Simulation summary

crystal & system & functional & remark & result \\
\hline
amorphous phase of In-Ga-Zn-O with 5:1:6 cation stoichiometry & O atom (bonded to 1 In, 1 Ga and 1 Zn; 3.06 Å from the defect) at an O vacancy (charge 0; the missing O was bonded to 2 In and 2 Zn; nearest metals Zn at 1.7 Å, In at 1.8 Å, In at 2.0 Å, Zn at 2.4 Å and Zn at 3.1 Å) & HSE06 on r²SCAN geometries & such values missed their lab check; a learned potential made the glass; the sign means little, as η is near 1 & ¹⁷O QCC (C_Q) -3.76 MHz \\
gaseous InMe(acac) & name: (acetylacetonato)(methyl)indium & ωB97M-V without VV10//ωB97X-D3(BJ) & not checked against measurements & α$_{iso}$ (static, electronic) 19.4 Å³ \\